When clinoenstatite (MgSiO3) (P21/c) is calculated with PBEsol, the mean electron mass is 0.42 electron masses.
When tetragonal Ti2Pt2GeSi (P-4m2) is calculated with PBEsol (remark: doubtful), the mean electron mass is 0.54 electron masses.
When a sheet of VO2 is calculated with WC (remark: doubtful), the density of states within about 0.2 eV of the Fermi level is 0.519 states/eV per atom and the largest spin moment on one atom is 0.854 μB.
When 51R-SiC (R3m) (+0.75% uniaxial strain along [0001]) is calculated with r2SCANh, the calculated band gap is 2.92 eV. As measured, unstrained SiC (6H) has a band gap of 3.02 eV (below 5 K).
We ran LDA on orthorhombic ZrMoPI (Pmm2) (remark: doubtful: it includes the strain energy of another functional's geometry) and found that its energy of formation is -0.55 eV per atom.
When hexagonal MoReS2Se2 (P-6m2) (-1% (0001) biaxial strain) is calculated with r2SCAN+D3(BJ), the strain normal to the (0001) plane is 0.803 %.
When cubic PbO (Fm-3m) is calculated with rev-vdW-DF2, the calculated band gap is 0.00 eV. Experiment gives PbO (α-PbO litharge, tetragonal, P4/nmm) a band gap of 1.92 eV.
When calcite CaCO3 (applied [1-100]–[0001] shear of +0.75%) is calculated with PBE, the calculated band gap is 5.06 eV.